At the GGA-PBEsol level, a neutral Ga vacancy in BaPt2Ga2 (I4/mmm) (25-atom cell) shows a DOS within ~0.4 eV of E$_{F}$ of 0.510 states/eV per atom.
According to GGA-PBEsol, the CoIr$_{4}$ (110) surface (I4/m, No. 87) (8.4-Å-thick slab) has an avg. NN distance r$_{NN}$ of 2.545 Å, a slab thickness between the outermost nuclei of 7.193 Å and a shortest interatomic contact of 2.518 Å.
According to r2SCAN+D3(BJ), a 2D slab of SnZrS$_{3}$Se (Pmn2$_{1}$, No. 31) (2L) has an energy of cleavage of 0.31 J m⁻².
According to r²SCAN, AgAu$_{2}$ (I4/mmm, No. 139) has a lattice parameter a of 2.903 Å and a lattice constant c of 12.41 Å.